DFT results

HISS run on Pt2B (Pnnm, orthorhombic) (remark: without LO-TO splitting) finished: top optical phonon = 613 cm⁻¹
LDA run on Cs2NaIrCl6 (Fm-3m, cubic), +1.6% uniaxial strain along [110] (remark: doubtful) finished: mean electronic relative permittivity = 3.339, long-wavelength refractive index (mean over directions) = 1.827
PET-OMAD-S (machine-learned potential) run on LiIn2SbTe2 (I-4m2, tetragonal) finished: lowest optical phonon at the zone centre (negative if imaginary) = 37.70 cm⁻¹
optB88-vdW run on Mo2N (Pnnm, orthorhombic) finished: density of states within about 0.2 eV of the Fermi level = 0.642 states/eV per atom
r2SCANh run on GaB2P3 (P3m1, trigonal), +1.6% biaxial strain in the (0001) plane, other dimensions held finished: computed band gap = 1.05 eV
PET-OMAD-S (machine-learned potential) run on ZrRhSi (Pnma, orthorhombic) finished: energy of formation = -1.17 eV per atom
r²SCAN run on InZr3 (I4/mmm) finished: lowest optical phonon at the zone centre (negative if imaginary) = 123.8 cm⁻¹, resistivity from phonons at 300 K (in the basal plane) = 33.12 μΩ cm, resistivity from phonons at 300 K (along c) = 105.3 μΩ cm, electron-phonon coupling constant λ = 0.497, electrons' mean free path at 300 K = 3.659 nm
HSE06 run on B11 TiCu, +1.5% shear strain between [100] and [001] (remark: without LO-TO splitting) finished: top optical phonon = 321 cm⁻¹
r²SCAN run on RuAlCl6 (R-3m, rhombohedral), -2% uniaxial strain along [0001] (remark: not the ground state) finished: largest spin moment on one atom = 0.748 μB
PBEsol run on PrAuGe (P63mc, hexagonal) finished: net moment = 0.69 μB per atom
TM run on HfNbV4 (F-43m, cubic) finished: volume = 15.5 Å³ per atom
rVV10 run on L12 TaRh3 finished: density of states within about 0.2 eV of the Fermi level = 0.576 states/eV per atom, mean Fermi velocity = 4.960 10⁵ m/s
PBEsol run on Ta3Mo5 (P-4m2) (remark: without LO-TO splitting) finished: top optical phonon = 252 cm⁻¹
WC run on Mo3Pb (Pm-3n, cubic) finished: density of states within about 0.2 eV of the Fermi level = 0.655 states/eV per atom
HSE12 run on ScPtPdIn (F-43m, cubic) finished: volume = 17.5 Å³ per atom
HSE06 run on Lu3N2 (P-3m1, trigonal) finished: energy of formation = -1.47 eV per atom